Computed values

Compound & System & Functional & Remark & Hf 4f7/2 CLS relative to the substrate component [eV] & Hf 4f7/2 core-level shift from the substrate line (final-state part only) [eV] \\
\hline
fluorinated monoclinic HfO2(-111), with 18.3 F per nm² & surface Hf atom (bonded to 5 F and 2 O, and to Cl of the adsorbate; 1.0 Å below the adsorbate-free surface's top heavy atom) beside intact adsorbed TaCl5, coverage 0.76 per nm² & r2SCAN ΔSCF on r2SCAN+rVV10 geometries & its lab check passed, but had no case like this; the surface is metastable, as it has a lower form; partly dissociated, with a bond stretched by over 18%; a bond of the surface opens; less sure, as electrons probably drifted into a level that the hole pulls down; less sure for a transition metal in a compound & 1.93 & 0.26 \\